First-principles data

| formula | space group | system | theory | remark | result |
|---|---|---|---|---|---|
| SnZnSe2 | R3m, rhombohedral | - | PBE+D3(BJ) | - | hole effective mass m_h* harmonically averaged over directions 0.366 m₀ |
| Sc2O3 | Pbcn | - | r2SCAN | doubtful | hole effective mass m_h* harmonically averaged over directions 1.386 m₀ |
| Pb3STe2 | I4/mmm, tetragonal | - | PBE | doubtful: the gap is so narrow that the bands may be inverted | hole effective mass m_h* harmonically averaged over directions 0.126 m₀ |
| WMo2S4Se2 | Cm, monoclinic | - | PBE+D3(BJ) | - | hole effective mass m_h* harmonically averaged over directions 0.736 m₀ |
| Mg2SiGeN4 | Pc | - | PBEsol | - | hole effective mass m_h* harmonically averaged over directions 1.652 m₀; enthalpy of mixing ΔH_mix from the Pna21 end members MgGeN2 and MgSiN2 2.583 meV per atom |
| La4N3H2F | P2/m, monoclinic | - | PBE | doubtful | hole effective mass m_h* harmonically averaged over directions 1.154 m₀ |
| Na7LiO4 | P-43m, cubic | - | LDA (VWN) | doubtful | hole effective mass m_h* harmonically averaged over directions 1.296 m₀ |
| SnGe2Si21 | Cmm2, orthorhombic | - | PBE | doubtful: the gap is so narrow that the bands may be inverted | hole effective mass m_h* harmonically averaged over directions 0.245 m₀ |
| KRb3Na4Te4 | P-43m, cubic | - | PBE+D3(BJ) | doubtful | hole effective mass m_h* harmonically averaged over directions 7.850 m₀ |
| MgSnZn4O6 | Cm, monoclinic | - | LDA | - | hole effective mass m_h* harmonically averaged over directions 2.282 m₀; isotropic shear modulus μ (Hill approximation) 21.64 GPa; E_Hill 61.48 GPa; maximum zone-centre phonon frequency ω_max of the modelled cell 636.1 cm^-1 |
| Ga4Se3S | Cm, monoclinic | 2D sheet, 1L | GLLB-SC | - | hole effective mass m_h* harmonically averaged over directions 3.006 m₀ |
| Bi4S3Se3 | C2/m, monoclinic | - | PBE+D3(BJ) | doubtful: the gap is so narrow that the bands may be inverted | hole effective mass m_h* harmonically averaged over directions 0.167 m₀ |